Computed values

hybrid DFT (HSE06) gives monoclinic TaV8Mo (No. 12) a formation energy of -0.02 eV per atom.
LAK gives tetragonal niobium nitride (NbN) (No. 109) (remark: doubtful: it includes the strain energy of another functional's geometry) a formation energy of -1.24 eV per atom. In the lab, NbN (phase not stated) shows a formation enthalpy of -56.2 kcal/mol, or -1.22 eV/atom (298 K).